Simulation summary

* NbZrO<sub>4</sub>F (P222<sub>1</sub>): DFT-HSE06 calculated energy band gap 4.69 eV
* CuLuBa<sub>2</sub>O<sub>4</sub> (P4/mmm): DFT-HSE06 calculated energy band gap 3.20 eV
* AcSb (Fm-3m): DFT-HSE06 calculated energy band gap 0.11 eV
* Ti<sub>3</sub>Na<sub>2</sub>O<sub>7</sub> (P2<sub>1</sub>/m): DD-r2SCANH calculated energy band gap 5.78 eV [experimental value: optical gap 3.7 eV (pristine, undoped, UV-vis diffuse reflectance)]